DFT results

| compound | space group | theory | magnetization M [Bohr magnetons per atom] |
|---|---|---|---|
| RbClO2 | Cmcm | r2SCAN | 0.00 |
| LiBr3·2H2O | P2/m | r2SCAN+rVV10 | 0.00 |
| AgRhS2 | P-31m | r2SCAN | 0.00 |
| ZnGeAsP | I212121 | HSE06 | 0.00 |